r²SCAN+SOC gives AuSnAsTe₃ in #11 a valence spin splitting of 0.00 meV, a valence spin splitting coefficient α of 0.00 eV Å, a conduction spin splitting of 0.00 meV and a conduction spin splitting coefficient α of 0.00 eV Å.

r²SCAN+U predicts that RbGdFeO₃ in #11 has an electrons per atom (filled shells, Rb 4p) of 6.0, a band centre from the valence band top (filled shells, Rb 4p) of -11.40 eV, an electrons per atom (filled shells, Gd 5d) of 1.3, a band centre from the valence band top (filled shells, Gd 5d) of -3.78 eV, an electrons per atom (filled shells, Gd 4f) of 7.1 and a band centre from the valence band top (filled shells, Gd 4f) of -3.71 eV.